{"compound": "BaTeSe2", "space_group": "P4mm", "system": "Rb substituting for Ba, 1 in 8", "method": "r²SCAN+SOC", "electronic density of states near the Fermi level (within about 0.4 eV) [states/eV per atom]": 0.248}
{"compound": "Mo2IrCo", "space_group": "P4/mmm", "system": "Ni substituting for Co, 1 in 8", "method": "HSE06", "electronic density of states near the Fermi level (within about 0.4 eV) [states/eV per atom]": 0.462}